Computed values

Q: What does HISS give for interstitial Cu near the a-Al2O3/a-InGa3Zn2O8 interface (1.0 Å into the amorphous InGa3Zn2O8 from interface 2, bonded to 4 O at charge +3, bonded to 2 O at charge +1) (remark: one site in one model; shallow levels aren't counted; includes a wider rearrangement of the stack; the defect moves or rebonds away from this site)?
A: The stable defect charge at E_F − E_V = 0, with E_V that of a-InGa3Zn2O8 is 3 e and the stable charge state with the Fermi level at the conduction band minimum of a-InGa3Zn2O8 is 1 e.